Calculated properties

According to DD-PBE0 on r2SCAN+rVV10 geometries, perovskite SrTiO<sub>3</sub> with 1 Sr replaced by La and 1 Ti by Al in a supercell of 4 formula units (lowest arrangement found, (110) film clamped to the lattice of SrRuO3, space group P1) (remark: not checked against measurements; for one orientation of the dopants; its symmetry isn't settled) has a calculated E<sub>gap</sub> of 3.52 eV. According to RPBE//rev-vdW-DF2, the reaction Ru(dmbd)(CO)3* + O* → Ru(CO)3* + CH3C(CH2)C(CH2)(CH3)O* on Ru(10-11) (dmbd: 2,3-dimethylbutadiene) (remark: a much lower path may exist) has an E<sub>TS</sub> − E<sub>IS</sub>, with the reactants adsorbed separately as the initial state of 1.92 eV. At the ωB97M-V/SMD//B3LYP-D4 level, the breaking of the Si-O bond in SiF<sub>3</sub>-OB(OH)<sub>3</sub>⁻ (a model cluster for borosilicate glass) by OH⁻ in aqueous solution (3 further explicit waters, etchant at 1 mol/L, associative path) (remark: this method missed its lab check; continuum solvation is poor at so high a charge) shows a free energy of the pre-reaction complex with respect to the isolated reactants at 25 °C of 34.6 kJ/mol, a free energy of TS1 (Si–O formation with H transfer) relative to the isolated reactants at 25 °C of 46.3 kJ/mol, a ΔG for forming the first intermediate, an adduct, from the separate reactants at 25 °C of -43.8 kJ/mol, a Gibbs energy of the Si–O bond-forming transition state (TS2) at 25 °C measured from the reactants at infinite separation of 0.8 kJ/mol, a ΔG of the second intermediate vs. separated reactants (adduct, 25 °C) of -6.0 kJ/mol and a ΔG‡ of TS3 (step with 2 H transfers) with respect to the separated reactants at 25 °C of 17.8 kJ/mol. According to r2SCAN on PBEsol geometries, random vacancies on the Ni sublattice of NiAl (space group #221) (2.8 per 100 lattice sites, or 6% of the Ni sites) has a density of states at the Fermi level of 0.38 states/(eV atom).